| Compound | Case | Method | Remark | Result |
|---|---|---|---|---|
| solid Mg(C9H15BN)2 (C9H15BN has SMILES CC1=CB(N(C)C)C=C(C)[CH-]1) | molecular solid crystallizing in P21/c, primitive cell containing 2 formula units | rev-vdW-DF2 | this method missed its lab check on differences between like compounds; melting and decomposition are ignored; this method overstates metal-organics' vapor pressures, on average over tenfold; a very soft mode may overstate the entropy and pressure; this functional's sublimation energies depend on the pseudopotentials | vapour pressure at 25 °C expressed as log₁₀(p/Pa) -4.0; vapour pressure at 100 °C expressed as log₁₀(p/Pa) 0.4; vapour pressure at 150 °C expressed as log₁₀(p/Pa) 2.5; vapour pressure at 200 °C expressed as log₁₀(p/Pa) 4.1; temperature for a sublimation pressure of 1 Torr 414 K |
| Cr(C<sub>5</sub>H<sub>5</sub>)(CO)<sub>3</sub>H(cr) | molecular solid crystallizing in P21/c, primitive cell containing 4 formula units | rev-vdW-DF2 | this method missed its lab check on differences between like compounds; melting and decomposition are ignored; this method overstates metal-organics' vapor pressures, on average over tenfold; this functional's sublimation energies depend on the pseudopotentials | vapour pressure at 0 °C expressed as log₁₀(p/Pa) 0.0; vapour pressure at 25 °C expressed as log₁₀(p/Pa) 1.3; vapour pressure at 50 °C expressed as log₁₀(p/Pa) 2.4; vapour pressure at 100 °C expressed as log₁₀(p/Pa) 4.1; temperature for a sublimation pressure of 1 Torr 317 K |